Calculated properties

Calculations on a (1 0 0)-oriented Pb3Sn2SeTe4 surface [I4/mmm, tetragonal] (d_slab = 8.9 Å) with PBEsol yield an IP of 4.43 eV.
With r²SCAN+D3(BJ), we obtain for an ultrathin sheet of HfZr3S8 [P2/m, monoclinic] (1 layer thick) an IP of 6.77 eV.
With r2SCAN, we obtain for a (0 1 0)-oriented Ba2CaF6 surface [Immm, orthorhombic] (d_slab = 11.9 Å) an IP of 6.84 eV.
With r²SCAN+rVV10+SOC, we obtain for a (0 0 1)-oriented YAgSe2 surface [P212121, orthorhombic] (d_slab = 13.6 Å) an IP of 6.14 eV.
Calculations on a (1 0 0)-oriented AlBP2 surface [Pmn21, orthorhombic] (d_slab = 15.5 Å) with r2SCAN yield an IP of 5.28 eV.
Calculations on a (1 0 0)-oriented La2NBi surface [P4/nmm, tetragonal] (d_slab = 4.8 Å) with r2SCAN yield an IP of 3.22 eV.
With r²SCAN+rVV10, we obtain for a (1 1 0)-oriented LaNiBi surface [F-43m, cubic] (d_slab = 9.4 Å) an IP of 3.42 eV.
Calculations on a (11-20)-oriented In2Se surface [P-3m1, trigonal] (d_slab = 8.1 Å) with HSE06 yield an IP of 4.01 eV.